{"formula": "Cl/Ge(001)-(2×1)", "case": "reaction GeCl2(g) + Cl* → GeCl3* (insertion in a surface bond) at a surface Ge atom, A = 2.56 nm² per surface cell", "xc": "r2SCAN+rVV10", "remark": "not checked against measurements", "energy of adsorption before reaction, with negative values for bound states [eV]": -0.34, "reaction energy with the separated reactants as the zero of energy, to the product [eV]": -0.89}
{"formula": "decomposition of chemisorbed or physisorbed CH3CH2CH2CH2 to surface-bound CH3CH2CH2CH and H on Co/Si-terminated CoSi2(110)", "xc": "r2SCAN+rVV10//rev-vdW-DF2", "remark": "not checked against measurements", "ΔE of reaction with adsorbates at infinite separation [eV]": -0.14}
{"formula": "amorphous InGaZnO4", "case": "In atom (bonded to 6 O; 3.53 Å from the defect) at an O vacancy with one H 3.5 Å away (charge -1; as H on metal; the missing O was bonded to 3 In and 1 Ga; the metals nearest to the vacant site are In at 1.6 Å, In at 1.8 Å, In at 2.2 Å, Zn at 3.5 Å and Ga at 3.6 Å)", "xc": "LAK on r2SCAN geometries", "remark": "such values missed their lab check, which had only other elements; a learned potential made the glass; metals trap two of the electrons, and in HSE06 such forms are almost never as stable as charge +1", "indium-115 quadrupolar coupling C_Q [MHz]": 266}
{"formula": "monoclinic HfO2", "sg": "P21/c", "case": "Nb on Hf's site next to interstitial O, charge -2, spin 1/2, about C1 symmetry, nucleus: Hf with 7 O at 2.03 to 2.33 Å, 3.41 Å from the atom with the most spin", "xc": "HSE06", "remark": "hardly checked against measurements for such a metal; the isotropic part lacks core polarization", "¹⁷⁷Hf HFC principal value Aii (lowest in magnitude) [MHz]": 9.06, "¹⁷⁷Hf HFC principal value Aii (second largest in magnitude) [MHz]": 9.80, "¹⁷⁷Hf A-tensor eigenvalue of largest magnitude [MHz]": 10.6}
{"formula": "a-In-Zn-O (cation ratio In:Zn = 1:2)", "case": "O atom (bonded to 3 In and 1 Zn; to 3 In without the defect; 2.83 Å from the defect) at an O vacancy holding one H (charge -1; as H on metal; the missing O was bonded to 2 In and 2 Zn; nearest metals Zn at 1.9 Å, In at 1.9 Å, Zn at 2.4 Å, In at 2.6 Å and Zn at 3.0 Å)", "xc": "r²SCAN", "remark": "not checked against measurements; a learned potential made the glass; it may ionize in a larger cell; metals trap two of the electrons, and in HSE06 such forms are almost never as stable as charge +1; without the cell's charged background, about 0.2 eV higher per unit of positive charge; with the core hole its sign may differ", "O 1s binding energy shift without final-state effects, relative to the O average in the defect-free film [eV]": -0.25, "O 1s binding energy shift in the initial-state approximation, relative to the same atom without the defect [eV]": -0.10}
{"formula": "RhF4 on Al/Rh-terminated RhAl(110) in the presence of preadsorbed carbon (7.9 × 10¹⁴ atoms/cm²)", "case": "in-plane cell area 1.01 nm²", "xc": "rev-vdW-DF2", "remark": "the surface itself rearranges; the layer rearranges into a lower form than its reference; the layer has a lower arrangement that the search missed; may include a further rebuilding of the surface; the layer is metastable", "d(Rh_ads–Al_surf), shortest [Å]": 2.88, "shortest rhodium-rhodium bond from adsorbate to surface [Å]": 2.88, "d(F_ads–Al_surf), shortest [Å]": 1.74, "maximum Rh–F bond distance in the adsorbate [Å]": 2.12}
{"formula": "gas-phase ion-pair formation e⁻ + Sb(tBu)Cl2 → Sb(tBu)Cl⁺ + Cl⁻ + e⁻", "xc": "PBE0-D3(BJ)//ωB97X-D3(BJ)", "remark": "not checked against measurements", "thermochemical threshold Eth(0 K) [eV]": 7.55}
{"formula": "HF attack on an Al(OH)2(H2O)-NH2 cluster representing AlN with Al–N bond rupture in aqueous medium", "case": "explicit solvation by 3 further H2O, 1 mol dm⁻³ etchant, mechanism in which the metal first coordinates the new ligand", "xc": "ωB97M-V/SMD//B3LYP-D4", "remark": "this method missed its lab check; the metal has fewer neighbors than in many solids, so may react far more easily than its film; the metal may hold too few waters; ωB97M-V's barriers on metals are below measured ones", "Gibbs free energy barrier at 25 °C (largest rise from the reactants or any preceding minimum) [kJ/mol]": 33.5, "log10 of the reaction rate per bond in 1/s from the Eyring equation at 25 °C with 1 M etchant": 6.9}